{"formula": "orthorhombic Sn1 Te4 Zr1", "sg": "Cmc2₁", "xc": "HSE06 + SOC", "intrinsic carrier concentration ni at T = 300 K [cm⁻³]": 6.8e+14, "intrinsic carrier concentration ni at T = 600 K [cm⁻³]": 2.9e+17, "intrinsic carrier concentration ni at T = 900 K [cm⁻³]": 3.1e+18}
{"formula": "orthorhombic As1 Cd1 Na1", "sg": "Pnma", "xc": "r2SCAN + SOC", "remark": "The undoped crystal's own electrons and holes change the coefficient by 10 μV/K or more up to 10¹⁹ per cm³ at 300 K, up to 10¹⁹ at 600 K and up to 10²⁰ at 900 K, and the second set's often at heavier doping and lower temperature too. Those values, of which some even have their sign reversed, hang on the gap, and on giving electrons and holes the same relaxation time. r2SCAN can close a real gap. HSE06 gives these bands a gap of 0.14 eV", "intrinsic carrier concentration ni at T = 300 K [cm⁻³]": 3.5e+17, "intrinsic carrier concentration ni at T = 600 K [cm⁻³]": 2e+18, "intrinsic carrier concentration ni at T = 900 K [cm⁻³]": 5.6e+18}
{"formula": "orthorhombic Cd1 Cu2 Ge1 S2 Te2", "sg": "Fmm2", "xc": "r2SCAN + SOC", "remark": "The undoped crystal's own electrons and holes change the coefficient by 10 μV/K or more up to 10¹⁸ per cm³ at 300 K, up to 10¹⁹ at 600 K and up to 10²⁰ at 900 K, and the second set's often at heavier doping and lower temperature too. Those values, of which some even have their sign reversed, hang on the gap, and on giving electrons and holes the same relaxation time. r2SCAN usually makes a gap too narrow. HSE06 gives these bands a gap of 0.72 eV", "intrinsic carrier concentration ni at T = 300 K [cm⁻³]": 1.3e+17, "intrinsic carrier concentration ni at T = 600 K [cm⁻³]": 3.9e+18, "intrinsic carrier concentration ni at T = 900 K [cm⁻³]": 1.8e+19}
{"formula": "hexagonal N2 W1 Zn1", "sg": "P6₃/mmc", "xc": "r2SCAN + SOC", "remark": "The undoped crystal's own electrons and holes change the coefficient by 10 μV/K or more up to 10¹⁸ per cm³ at 600 K and up to 10¹⁹ at 900 K, and the second set's often at heavier doping and lower temperature too. Those values, of which some even have their sign reversed, hang on the gap, and on giving electrons and holes the same relaxation time. r2SCAN usually makes a gap too narrow. HSE06 gives these bands a gap of 0.95 eV", "intrinsic carrier concentration ni at T = 300 K [cm⁻³]": 2.1e+15, "intrinsic carrier concentration ni at T = 600 K [cm⁻³]": 6.9e+17, "intrinsic carrier concentration ni at T = 900 K [cm⁻³]": 6.2e+18}
{"formula": "orthorhombic In1 Sc1 Se3", "sg": "Cmc2₁", "xc": "r2SCAN + SOC", "remark": "The undoped crystal's own electrons and holes change the coefficient by 10 μV/K or more up to 10¹⁹ per cm³ at 900 K, and the second set's often at heavier doping and lower temperature too. Those values hang on the gap, and on giving electrons and holes the same relaxation time. r2SCAN usually makes a gap too narrow. HSE06 gives these bands a gap of 1.29 eV", "intrinsic carrier concentration ni at T = 600 K [cm⁻³]": 2.4e+16, "intrinsic carrier concentration ni at T = 900 K [cm⁻³]": 7.1e+17}
{"formula": "monoclinic antimony(III) sulfide (Sb₂S₃)", "sg": "C2/m", "xc": "HSE06 + SOC", "intrinsic carrier concentration ni at T = 900 K [cm⁻³]": 5.1e+15}
{"formula": "orthorhombic Ca2 F6 Pd1", "sg": "Cmce", "xc": "r2SCAN + SOC", "remark": "The undoped crystal's own electrons and holes change the coefficient by 10 μV/K or more up to 10¹⁸ per cm³ at 900 K, and the second set's often at heavier doping and lower temperature too. Those values hang on the gap, and on giving electrons and holes the same relaxation time. r2SCAN usually makes a gap too narrow. HSE06 gives these bands a gap of 3.76 eV; The holes are so heavy that they may hop rather than move in bands, which the calculation assumes", "intrinsic carrier concentration ni at T = 900 K [cm⁻³]": 1.1e+17}
{"formula": "monoclinic S6 Sb3 Y1", "sg": "P2₁/m", "xc": "r2SCAN + SOC", "remark": "The undoped crystal's own electrons and holes change the coefficient by 10 μV/K or more up to 10¹⁸ per cm³ at 900 K, and the second set's often at heavier doping and lower temperature too. Those values hang on the gap, and on giving electrons and holes the same relaxation time. r2SCAN usually makes a gap too narrow. HSE06 gives these bands a gap of 1.49 eV", "intrinsic carrier concentration ni at T = 600 K [cm⁻³]": 3.2e+15, "intrinsic carrier concentration ni at T = 900 K [cm⁻³]": 1.7e+17}
{"formula": "cubic K2PtBr6", "sg": "Fm-3m", "xc": "r2SCAN + SOC", "remark": "The undoped crystal's own electrons and holes change the coefficient by 10 μV/K or more up to 10¹⁸ per cm³ at 900 K, and the second set's often at heavier doping and lower temperature too. Those values hang on the gap, and on giving electrons and holes the same relaxation time. r2SCAN usually makes a gap too narrow. HSE06 gives these bands a gap of 1.94 eV", "intrinsic carrier concentration ni at T = 600 K [cm⁻³]": 1.7e+15, "intrinsic carrier concentration ni at T = 900 K [cm⁻³]": 1.8e+17}
{"formula": "rhombohedral Cu3 Nb1 S1 Se3", "sg": "R3m", "xc": "r2SCAN + SOC", "intrinsic carrier concentration ni at T = 900 K [cm⁻³]": 1.9e+16}
{"formula": "rhombohedral Dy1 S2 Tl1", "sg": "R-3m", "xc": "r2SCAN + SOC", "intrinsic carrier concentration ni at T = 900 K [cm⁻³]": 3.4e+15}
{"formula": "rock-salt erbium monophosphide", "xc": "HSE06 hybrid DFT", "intrinsic carrier concentration ni at T = 300 K [cm⁻³]": 2.4e+20, "intrinsic carrier concentration ni at T = 600 K [cm⁻³]": 2.5e+20, "intrinsic carrier concentration ni at T = 900 K [cm⁻³]": 2.7e+20}
{"formula": "orthorhombic Ca1 Se5 Sn4", "sg": "Immm", "xc": "HSE06 + SOC", "intrinsic carrier concentration ni at T = 300 K [cm⁻³]": 3.6e+16, "intrinsic carrier concentration ni at T = 600 K [cm⁻³]": 1.3e+18, "intrinsic carrier concentration ni at T = 900 K [cm⁻³]": 6.7e+18}
{"formula": "monoclinic Cu2 Se1 Sn1 Te3 Zn1", "sg": "Cm", "xc": "r2SCAN + SOC", "remark": "The undoped crystal's own electrons and holes change the coefficient by 10 μV/K or more up to 10²⁰ per cm³ at 300 K, up to 10²⁰ at 600 K and up to 10²⁰ at 900 K, and the second set's often at heavier doping and lower temperature too. Those values, of which some even have their sign reversed, hang on the overlap, and on giving electrons and holes the same relaxation time. r2SCAN can close a real gap. HSE06 gives these bands a gap of 0.27 eV", "intrinsic carrier concentration ni at T = 300 K [cm⁻³]": 2.9e+19, "intrinsic carrier concentration ni at T = 600 K [cm⁻³]": 4.5e+19, "intrinsic carrier concentration ni at T = 900 K [cm⁻³]": 7.5e+19}
{"formula": "monoclinic Cd1 Cu2 S3 Se1 Sn1", "sg": "Cm", "xc": "HSE06 + SOC", "intrinsic carrier concentration ni at T = 600 K [cm⁻³]": 1.9e+15, "intrinsic carrier concentration ni at T = 900 K [cm⁻³]": 9.2e+16}
{"formula": "Ag2CdGeO4", "sg": "I-4", "xc": "r2SCAN + SOC", "remark": "The undoped crystal's own electrons and holes change the coefficient by 10 μV/K or more up to 10²⁰ per cm³ at 300 K, up to 10²⁰ at 600 K and up to 10²¹ at 900 K, and the second set's often at heavier doping and lower temperature too. Those values, of which some even have their sign reversed, hang on the overlap, and on giving electrons and holes the same relaxation time. r2SCAN can close a real gap. HSE06 gives these bands a gap of 0.83 eV", "intrinsic carrier concentration ni at T = 300 K [cm⁻³]": 3.1e+19, "intrinsic carrier concentration ni at T = 600 K [cm⁻³]": 5.4e+19, "intrinsic carrier concentration ni at T = 900 K [cm⁻³]": 8.8e+19}
{"formula": "Ca2MgAs2", "sg": "Cmc21", "xc": "HSE06 + SOC", "intrinsic carrier concentration ni at T = 900 K [cm⁻³]": 7.3e+14}
{"formula": "monoclinic Ge1 O4 Ti1", "sg": "P2₁/c", "xc": "r2SCAN + SOC", "intrinsic carrier concentration ni at T = 900 K [cm⁻³]": 1.1e+15}
{"formula": "YNbPd2Sn2", "sg": "Pmn21", "xc": "r2SCAN + SOC", "remark": "The undoped crystal's own electrons and holes change the coefficient by 10 μV/K or more up to 10¹⁹ per cm³ at 600 K and up to 10²⁰ at 900 K, and the second set's often at heavier doping and lower temperature too. Those values, of which some even have their sign reversed, hang on the gap, and on giving electrons and holes the same relaxation time. HSE06 gives these bands a gap of 0.54 eV", "intrinsic carrier concentration ni at T = 300 K [cm⁻³]": 9.8e+15, "intrinsic carrier concentration ni at T = 600 K [cm⁻³]": 2.4e+18, "intrinsic carrier concentration ni at T = 900 K [cm⁻³]": 2.1e+19}
{"formula": "orthorhombic Ag3 S2 Se2 V1", "sg": "Cmm2", "xc": "r2SCAN + SOC", "remark": "The undoped crystal's own electrons and holes change the coefficient by 10 μV/K or more up to 10¹⁸ per cm³ at 600 K and up to 10¹⁹ at 900 K, and the second set's often at heavier doping and lower temperature too. Those values hang on the gap, and on giving electrons and holes the same relaxation time. r2SCAN usually makes a gap too narrow. HSE06 gives these bands a gap of 1.57 eV", "intrinsic carrier concentration ni at T = 600 K [cm⁻³]": 2.7e+17, "intrinsic carrier concentration ni at T = 900 K [cm⁻³]": 6.6e+18}
{"formula": "tetragonal Ba1 Ge2 Rh2", "sg": "I4/mmm", "xc": "r2SCAN + SOC", "remark": "The undoped crystal's own electrons and holes change the coefficient by 10 μV/K or more up to 10²¹ per cm³ at 300 K, up to 10²¹ at 600 K and up to 10²¹ at 900 K, and the second set's often at heavier doping and lower temperature too. Those values, of which some even have their sign reversed, hang on the overlap, and on giving electrons and holes the same relaxation time. HSE06 gives these bands no gap", "intrinsic carrier concentration ni at T = 300 K [cm⁻³]": 2e+21, "intrinsic carrier concentration ni at T = 600 K [cm⁻³]": 2.1e+21, "intrinsic carrier concentration ni at T = 900 K [cm⁻³]": 2.1e+21}
{"formula": "orthorhombic Ba1 Ca2 O5 Pd1", "sg": "Immm", "xc": "HSE06 + SOC", "intrinsic carrier concentration ni at T = 900 K [cm⁻³]": 9.1e+16}
{"formula": "monoclinic Ag1 Ga1 Se4 Zn2", "sg": "Pm", "xc": "r2SCAN + SOC", "remark": "The undoped crystal's own electrons and holes change the coefficient by 10 μV/K or more up to 10¹⁹ per cm³ at 300 K, up to 10²⁰ at 600 K and up to 10²⁰ at 900 K, and the second set's often at heavier doping and lower temperature too. Those values, of which some even have their sign reversed, hang on the gap, and on giving electrons and holes the same relaxation time. r2SCAN usually makes a gap too narrow. HSE06 gives these bands a gap of 0.53 eV", "intrinsic carrier concentration ni at T = 300 K [cm⁻³]": 1.6e+18, "intrinsic carrier concentration ni at T = 600 K [cm⁻³]": 7.3e+18, "intrinsic carrier concentration ni at T = 900 K [cm⁻³]": 1.8e+19}
{"formula": "tetragonal Fe1 Pd1 Sb2 Zr2", "sg": "I-42d", "xc": "r2SCAN + SOC", "remark": "The undoped crystal's own electrons and holes change the coefficient by 10 μV/K or more up to 10¹⁸ per cm³ at 600 K and up to 10¹⁹ at 900 K, and the second set's often at heavier doping and lower temperature too. Those values, of which some even have their sign reversed, hang on the gap, and on giving electrons and holes the same relaxation time. HSE06 gives these bands a gap of 1.12 eV", "intrinsic carrier concentration ni at T = 600 K [cm⁻³]": 9.3e+16, "intrinsic carrier concentration ni at T = 900 K [cm⁻³]": 2.9e+18}
{"formula": "Cd2OS", "sg": "I-42d", "xc": "r2SCAN + SOC", "remark": "The undoped crystal's own electrons and holes change the coefficient by 10 μV/K or more up to 10¹⁸ per cm³ at 600 K and up to 10¹⁹ at 900 K, and the second set's often at heavier doping and lower temperature too. Those values, of which some even have their sign reversed, hang on the gap, and on giving electrons and holes the same relaxation time. r2SCAN usually makes a gap too narrow. HSE06 gives these bands a gap of 1.33 eV", "intrinsic carrier concentration ni at T = 600 K [cm⁻³]": 4.3e+16, "intrinsic carrier concentration ni at T = 900 K [cm⁻³]": 7.9e+17}
{"formula": "In3AlN4", "sg": "Cm", "xc": "r2SCAN + SOC", "remark": "The undoped crystal's own electrons and holes change the coefficient by 10 μV/K or more up to 10¹⁹ per cm³ at 900 K, and the second set's often at heavier doping and lower temperature too. Those values, of which some even have their sign reversed, hang on the gap, and on giving electrons and holes the same relaxation time. r2SCAN usually makes a gap too narrow. HSE06 gives these bands a gap of 1.42 eV", "intrinsic carrier concentration ni at T = 600 K [cm⁻³]": 1.8e+16, "intrinsic carrier concentration ni at T = 900 K [cm⁻³]": 4.2e+17}
{"formula": "tetragonal Cu1 In1 O3 S1 Sr2", "sg": "P4/nmm", "xc": "r2SCAN + SOC", "remark": "The undoped crystal's own electrons and holes change the coefficient by 10 μV/K or more up to 10¹⁸ per cm³ at 900 K, and the second set's often at heavier doping and lower temperature too. Those values hang on the gap, and on giving electrons and holes the same relaxation time. r2SCAN usually makes a gap too narrow. HSE06 gives these bands a gap of 2.00 eV", "intrinsic carrier concentration ni at T = 600 K [cm⁻³]": 6.1e+14, "intrinsic carrier concentration ni at T = 900 K [cm⁻³]": 5e+16}
{"formula": "rhombohedral Ca3 S8 Sn1 Sr3", "sg": "R-3m", "xc": "r2SCAN + SOC", "intrinsic carrier concentration ni at T = 900 K [cm⁻³]": 1e+16}
{"formula": "trigonal Ge1 In1 S3", "sg": "P-31m", "xc": "r2SCAN + SOC", "intrinsic carrier concentration ni at T = 900 K [cm⁻³]": 8.1e+15}
{"formula": "monoclinic O2 Sc1 Te1 Y1", "sg": "P2₁/m", "xc": "HSE06 + SOC", "intrinsic carrier concentration ni at T = 900 K [cm⁻³]": 5.7e+14}
{"formula": "cubic C1 Ho1 Rh3", "sg": "Pm-3m", "xc": "HSE06 hybrid DFT", "intrinsic carrier concentration ni at T = 300 K [cm⁻³]": 6.2e+20, "intrinsic carrier concentration ni at T = 600 K [cm⁻³]": 6.3e+20, "intrinsic carrier concentration ni at T = 900 K [cm⁻³]": 7e+20}
{"formula": "orthorhombic silver indium diselenide", "xc": "HSE06 + SOC", "intrinsic carrier concentration ni at T = 600 K [cm⁻³]": 8.8e+14, "intrinsic carrier concentration ni at T = 900 K [cm⁻³]": 4.6e+16}